Computed values

Compound, Space group, System, Functional, Result
CoPt3, Pm-3m, +1.5% uniaxial strain along [110], MEAM (force field), strain-induced change in total energy 1.936 meV per atom; applied uniaxial stress (σ > 0 for tension) 2.785 GPa
Cd2Hg2ZnTe5, I-4m2, -, B3PW91, calculated min. direct gap 1.101 eV
HgCdTe2 (mercury cadmium telluride), "R3m, rhombohedral", -, r2SCAN, calculated density 6.661 g/cm^3; nearest-neighbor distance averaged over all atoms 2.842 angstrom; lattice parameter a 4.647 angstrom; cell parameter along the c axis 22.72 angstrom; mean distance between the mercury site and the 4 closest atoms 2.847 angstrom
LuAlSi2, P-3m1, -, rev-vdW-DF2, enthalpy of formation -0.4 eV atom⁻¹
PbSi5Ge6, "P3m1, trigonal", -, PET-OMat-S (machine-learned potential), enthalpy of formation 0.1 eV atom⁻¹
OsGa2 intermetallic, "Fddd, orthorhombic", -, PBEsol, lattice parameter a 4.713 angstrom; b 8.212 angstrom; cell parameter along the c axis 8.698 angstrom; calculated density 13.01 g/cm^3; nearest-neighbor distance averaged over all atoms 2.565 angstrom
MnCoP (manganese cobalt phosphide), "P-62m, hexagonal", -, r2SCAN, enthalpy of formation -0.6 eV atom⁻¹
Fe8Li3ZnGe4 (iron lithium zinc germanide), "I4/mmm, tetragonal", -, PBEsol, enthalpy of formation 0.1 eV atom⁻¹